Simulation summary

- Si0.5Ge0.5(100)-(2×1):Cl (one Cl per dimer atom), etch step (*Ge)2(*GeCl)SiCl + Cl2(g) → (*Ge)2SiCl2 + *GeCl2 (Cl2 breaking the Si-Ge dimer bond), site: Si, initial bonds: Cl 2.04 Å, Ge 2.38 Å, Ge 2.39 Å, Ge 2.46 Å, bond broken: 2.46 Å, cell area: 1.22 nm²: r²SCAN+rVV10 (remark: one random arrangement of the alloy) Δμ_⊥ per cell (outward positive, post-step minus pre-step surface, any gas product gone) 0.01 e Å
- α-cristobalite SiO2(101) slab terminated by 4.9 single Si–OH groups per nm² of surface, etch step (*O)SiF3 + HCOOH(g) → *OH + SiF3(OCHO)(g) (HCOOH breaking the last Si-O back bond; once the site has reacted with 2 HF), cell area 1.63 nm²: r²SCAN+rVV10 Δμ_⊥ per cell (outward positive, post-step minus pre-step surface, any gas product gone) 0.26 e Å
- Ge(110):H (1 H per top Ge), etch step (*Ge)(*GeH)2GeCl + HF(g) → (*Ge)(*GeH)GeClF + *GeH2 (HF breaking the Ge-Ge chain bond), cell area 1.36 nm²: r²SCAN+rVV10 change in outward dipole moment per cell from the initial surface to the transition state -0.19 e Å, net charge on the reacting F atom at the transition state from Hirshfeld population analysis -0.23 e, net charge on the reacting H atom at the transition state from Hirshfeld population analysis 0.00 e, change in surface-normal dipole per cell with products adsorbed vs. the pre-reaction surface (outward positive) -0.13 e Å
- Si(100)-(2×1):H (one H per dimer atom), reaction Si-H* + ZrI4 → Si-ZrI3* + HI (ligand exchange on a hydrogen-ended surface), cell area 1.18 nm²: r²SCAN+rVV10 change in outward dipole moment per cell from the initial surface to the transition state -0.36 e Å, Hirshfeld charge Q_Hirsh (reacting Si, TS) -0.09 e, Hirshfeld charge Q_Hirsh (reacting H, TS) -0.05 e, Hirshfeld charge Q_Hirsh (reacting Zr, TS) 0.67 e, Hirshfeld charge Q_Hirsh (reacting I, TS) -0.05 e, outward dipole of the supercell after the reaction and removal of any gaseous by-product, minus that of the pre-reaction surface -0.15 e Å